Calculated properties

* the aqueous reaction HF + SiH(NH2)2(SiH3) → SiHF(NH2)2 + SiH4, undissociated molecules at 1 mol/L in pure water, no explicit solvent: ωB97M-V/SMD//B3LYP-D4 (remark: checked against only a few measurements; the continuum hydrates HF too weakly) Gibbs free energy of reaction at 25 °C -168.8 kJ mol⁻¹, electronic energy of reaction -163.7 kJ mol⁻¹
* hexagonal gallium mononitride, phosphorus replacing nitrogen next to phosphorus replacing nitrogen, most stable geometry for each charge state: HSE06 hybrid DFT (remark: not checked against measurements) hydrostatic strain-induced shift in formation energy for charge state q = 0 at ΔV/V = -1.5% 542 meV, hydrostatic strain-induced shift in formation energy for charge state q = 0 at ΔV/V = +1.5% -527 meV, formation energy at -2% (001) biaxial strain relative to the unstrained crystal, q = 0 1042 meV, formation energy at +2% (001) biaxial strain relative to the unstrained crystal, q = 0 -995 meV, E_form(ε = -1%) − E_form(ε = 0), uniaxial σ ∥ [100], q = 0, lowest-energy orientation 165 meV, E_form(ε = +1%) − E_form(ε = 0), uniaxial σ ∥ [100], q = 0, lowest-energy orientation -179 meV
* CO adsorbed on Al/Sc-terminated Al3Sc(111): optB88-vdW//rev-vdW-DF2 (remark: the same calculation in rev-vdW-DF2 missed its lab check; some starts fell apart, so it may be short-lived) surface binding energy of the adsorbate, E_b (negative if bound) -1.17 eV, formation energy w.r.t. CH4(g) + H2O(g) + H2(g) 1.46 eV
* clean (2 × 1) Si(001) surface, gain peak (mostly the antisymmetric C-H stretch of CH3 bonded to Si) in the infrared difference spectrum (after less before, reacting groups only, field normal to the surface, 20 cm-1 line width) of the step SiH3CH3(g) → SiH2CH3* + H* (at the two atoms of one dimer (bare Si and bare Si)), 2.4 nm² supercell: r2SCAN+rVV10 (remark: not checked against measurements; this method's intensities are noisy on Si and Ge, and weak ones by twofold or more; the product may have lower forms) infrared intensity per cell of a single line as high as the gain peak 4.4 km/mol
* WCl6/a-SiO2 with 4.1 surface OH groups per nm², 0.69 intact molecules per nm²: r2SCAN+rVV10 (remark: this method missed its lab check; one small patch, and a learned potential made the glass; the surface is metastable, as it has a lower form) adsorption energy, negative when adsorption is favourable -0.79 eV
* wolfram (space group Im-3m, cubic), chlorine interstitial defect, energetically favored site, chlorine surrounded by 4 W, supplied by HCl decomposition giving off H2: r2SCAN+rVV10 on rescaled r2SCAN geometries (remark: not checked against measurements) solution energy without ZPE correction 9.27 eV, impurity solution energy after r2SCAN zero-point correction 9.31 eV
* clean Ru(0001) surface, inhibitor layer of 1-hexene (bound by BuCHCH2 → C6H11* + ½ H2), 1.57 nm² surface unit cell: rev-vdW-DF2//r2SCAN+rVV10 (remark: r2SCAN+rVV10 missed its lab check on layers' densities and losses; the full layer's count is a toss-up) full-layer coverage, until sites run out or further molecules gain over 1.6 eV less than the first 5.1 molecules per nm²
* elementary step BHN(C(CH3)(NCH3))(CH3)* → BH* + Me-amd* on the (111) surface of rhodium, Me-amd: N,N'-dimethylacetamidinate: RPBE//rev-vdW-DF2 (remark: only an estimate, as no saddle converged) activation barrier relative to the adsorbed reactant 0.49 eV
* borophosphosilicate glass with three B and two P to 14 Si (modelled as Si28B6P4O75), reaction B-O + HCl → B-Cl + H-O of one molecule with one B-O bond, at one 1.37 Å bond picked for a low transition state, with the attacked B bonded to 3 O, and the leaving O to 1 B and 1 Si at an angle of 127° to the bond: PBE0-D3(BJ) on r2SCAN+rVV10 geometries (remark: the same calculation in r2SCAN+rVV10 missed its lab check on reaction energies; the glass is a bond-switching model; the attacked bond doesn't fully break) ΔE_rxn (vs. free molecule + empty glass, negative = favourable) 0.07 eV
* Be-Ge co-doped wurtzite GaN with 8.33% Be and 8.33% Ge on the cation sites, zero stress, one Ga40Be4Ge4N48 special quasirandom structure (SQS): r2SCAN meta-GGA (remark: not checked against measurements) static dielectric constant perpendicular to c at fixed strain 9.81, ε_33^S (static) 11.02
* gas-phase dissociative ionization e⁻ + SiH3(OPh) → SiH3⁺ + OPh + 2 e⁻: PBE0-D3(BJ)//ωB97X-D3(BJ) (remark: not checked against measurements) minimum energy thermochemically required for the reaction at 0 K 11.93 eV
* amorphous InGaZnO4, O atom (bonded to 2 In and 2 Zn; 3.70 Å from the defect) at an O vacancy holding two H (charge +2; as one H on metal and a hydroxyl; the missing O was bonded to 2 In, 1 Ga and 1 Zn; nearest metals In at 2.0 Å, Zn at 2.1 Å, Ga at 2.3 Å, In at 2.8 Å and Zn at 3.2 Å): r2SCAN meta-GGA (remark: such values missed their lab check; a learned potential made the glass) ¹⁷O quadrupolar coupling constant C_Q -3.07 MHz, asymmetry parameter of the nuclear quadrupole interaction 0.56
* gas-phase dissociation SiHMe2⁻ → SiHMe⁻ + CH3: ωB97M-V//ωB97X-D3(BJ) (remark: not checked against measurements) 0 K dissociation energy 3.04 eV
* α-Al2O3 (space group R-3c), C on Al's site next to C on Al's site, charge -4, C1 symmetry, local vibrational mode: the 2nd highest of 5, shared by the defect's C and C: r2SCAN meta-GGA proportion of the vibrational mode's kinetic energy carried by the other atom of the defect's C pair 0.49, squared amplitude of the normalised mass-weighted eigenvector on one O atom at a distance of 1.31 Å from the defect C 0.33, fractional contribution of one of the defect's two carbon atoms to the kinetic energy of the mode 0.15, tilt of the oscillation direction away from the c-axis for the other C atom of the defect complex 50 °
* a shorted capacitor of wurtzite Al0.67Sc0.33N (0001) between Pt(110) electrodes, 8 cation planes thick, ordered alloy with zigzag chains of the rarer cation, fcc Pt strained to fit the film, abrupt single-domain model: r2SCAN+rVV10 (remark: not checked against measurements; the electrode is strained by up to 6.5%) out-of-plane polarization at the film center normalized to the bulk value 98 %
* freestanding Hf0.5Zr0.5O2 membrane with (011) faces and 8 cation layers, derived from the polar oIII polymorph (Pca2_1), polar axis c, Hf and Zr in alternate planes, with 2 × (F⁻ added on the positive face and O replaced by F on the negative face) per 37 Å² cell, faces named by its polarization as cut: r2SCAN+rVV10 (remark: not checked against measurements; the film left that phase as it relaxed, and what it became depends on the search; the k-mesh can miss a band edge) ionisation potential at the positive polar surface 6.14 eV, ionization energy (IE) at the face with negative polarization charge 6.14 eV, χ (P⁺ surface) 1.87 eV, electron affinity χ of the negatively poled surface 1.87 eV, computed E_gap (counting any surface states) 4.27 eV
* diamond (carbon), vanadium on a lattice site, charge state +1, off-center V, free-carrier scattering neglected, defect concentration 1×10²⁰ cm⁻³: r2SCAN + T-matrix and Boltzmann transport (remark: this method missed its lab check on dopants that give free carriers) 300 K lattice thermal conductivity with phonon MFPs boundary-limited to 20 nm 58.9 W m⁻¹ K⁻¹, 300 K lattice thermal conductivity with phonon MFPs boundary-limited to 100 nm 145 W m⁻¹ K⁻¹, 300 K lattice thermal conductivity with phonon MFPs boundary-limited to 1000 nm 269 W m⁻¹ K⁻¹
* Hf-O bond scission by aqueous HF2⁻ in Hf(OH)3-OSi(OH)3 (a model cluster for Hf silicate), explicit solvation by 3 further H2O, 1 mol dm⁻³ etchant, mechanism in which the metal first coordinates the new ligand: LC-ωPBE-D3(BJ)/SMD//B3LYP-D4 (remark: this method missed its lab check; the change with temperature is unreliable; rough, as its top isn't a saddle; the metal has fewer neighbors than in many solids, so may react far more easily than its film; the metal may hold too few waters; ωB97M-V's barriers on metals are below measured ones; forms with a further bridge, which can be much lower, were left out) common logarithm of the transition-state theory (TST) rate per bond per second in 1 molar etchant at 80 °C 4.1
* amorphous phase of In-Ga-Zn-O with 4:1:1 cation stoichiometry, O atom (bonded to 2 In and 1 Ga at 1.93 to 2.14 Å), no defects, quench #1: LAK on r2SCAN geometries (remark: such values missed their lab check; a learned potential made the glass) ¹⁷O quadrupolar coupling constant C_Q -3.61 MHz
* amorphous phase of In-Ga-Zn-O with 3:1:2 cation stoichiometry, O atom (bonded to 2 In and 1 Zn; 2.67 Å from the defect) at an O vacancy holding one H (charge -1; as H on metal; the missing O was bonded to 4 In; nearest metals In at 1.9 Å, In at 2.0 Å, In at 2.3 Å, In at 2.3 Å and Ga at 3.5 Å): HSE06 on r2SCAN geometries (remark: such values missed their lab check; a learned potential made the glass; metals trap two of the electrons, and in HSE06 such forms are almost never as stable as charge +1) ¹⁷O quadrupolar coupling constant C_Q 5.80 MHz
* ordered In0.125Al0.875N (space group Cm, monoclinic), arsenic replacing nitrogen, ordered-alloy cell, site 2a, Al coordination number 4, mean interatomic distance to these Al atoms 1.94 Å: r2SCAN with HSE06 band edges (remark: a charge may not be stable; an unsure finite-size correction; the host's gap may be too narrow) trap level E_t − E_v (2+/6+) 0.03 eV, trap depth E_c − E_t (2+/6+) 4.50 eV
* aqueous cleavage of the Si-C bond of Si(OH)3-CH2OH (a cluster model of a low-k film, as made or after a plasma) by HF2⁻, 3 added explicit waters, c(etchant) = 1 mol/L, along the associative path: LC-ωPBE-D3(BJ)/SMD//B3LYP-D4 (remark: this method missed its lab check) free energy of the pre-reaction complex with respect to the isolated reactants at 25 °C 23.2 kJ mol⁻¹, ΔG‡(TS1) vs. separated reactants (Si–F formation, 25 °C) 52.6 kJ mol⁻¹, ΔG(separated reactants → intermediate adduct) at 25 °C 28.6 kJ mol⁻¹, Gibbs free energy of TS2 (Si–C bond cleavage with H transfer) relative to the separated reactants at 25 °C 146.1 kJ mol⁻¹, ΔG of the product complex vs. separated reactants (25 °C) -101.8 kJ mol⁻¹
* a-Ta2O5 (4.7 OH/nm²), 3-hexyne adsorbed, at a gas pressure of 10 Pa, in a 1.27 nm² simulation cell: transition-state theory on r2SCAN+rVV10 (remark: not checked against measurements; one patch of a glass that a learned potential made; the slab has a lower form) lg θ_eq for molecular adsorption at 250 °C, with no reactions considered -4.2
* Co/Si-terminated CoSi2(110) with adsorbed cyclo-CH(SiCl3)CHCHCHCH: detailed balance with unit sticking on rev-vdW-DF2 (remark: this method missed its lab check on binding energies) base-10 logarithm of the desorption rate constant in s⁻¹ at 200 °C 3.6, base-10 logarithm of the desorption rate constant in s⁻¹ at 300 °C 6.3, base-10 logarithm of the desorption rate constant in s⁻¹ at 400 °C 8.3